Formula & Case & Method & Shortest distance from the molecule's Al to an inhibitor's H [Å] & Height of the precursor's Al above the undisturbed layer's top heavy atom [Å] & Net Bader charge of the adsorbed molecule [e] \\
\hline
clean Cu(111) & trimethylaluminium adsorbed on a full inhibitor layer of butanethiol (bound by BuSH → C4H9S* + ½ H2; 6.1 per nm²), surface cell area 1.48 nm² & r2SCAN+rVV10 & 3.22 & 3.1 & 0.00 \\